DFT results

Formula & Case & Method & Remark & Net spin moment (charge state +3) [μB] & Length of the H atom's shortest bond, to O (charge state +3) [Å] & Intrinsic atomic orbital (IAO) charge of the H atom (charge state +3) [e] \\
\hline
O vacancy with added H near the interface of SiO2 on the polar faces of 4H-SiC (model 3) & 0.8 Å into the amorphous SiO2 from interface 1, the Si face, (0001), of 4H-SiC against SiO2 & HSE06 & one site in one model; the passivant doesn't stay bonded at the defect & 0.00 & 0.969 & 0.45 \\